compound & space group & functional & result \\
\hline
4H-Ge & - & HSE06 & calculated smallest valence-to-conduction band gap at the same k-point 0.547 eV \\
Sc2InGaN4 & #38 & r²SCAN & volume 14.0 A^3/atom \\